Simulation summary

Within r2SCAN with HSE06's shift, a-Si₃₀Ge₁₇Se₅₃ (remark: a learned potential made the glass; this method failed a lab check: Tauc gap, between like materials) is found to have a calculated Tauc-plot optical bandgap of 1.609 eV.